First-principles data

delafossite LaCuO2 in R-3m / PBEsol / ΔE_f: -2.31 eV per atom
CdCl2-type CoCl2 in R-3m, #166 / PBE / a-axis lattice constant: 3.554 Å / unit-cell parameter c: 19.955 Å; vs observed: a = 3.544 Å (CdCl2 type)